Computed values

GeSiO4 in R3 | DFT-r2SCAN | total magnetic moment per atom 0.00 μB/atom
ScTh2PS4 in Pmc21 | DFT-r2SCAN | total magnetic moment per atom 0.00 μB/atom
KAgCdTe₂ in I4̄m2 | DFT-HSE06 | theoretical minimum direct energy gap 1.73 eV
FeOsCl₈ in Immm | r²SCAN with spin-orbit coupling in second variation | μ_orb of the most magnetic atom (r2SCAN) 0.039 μ_B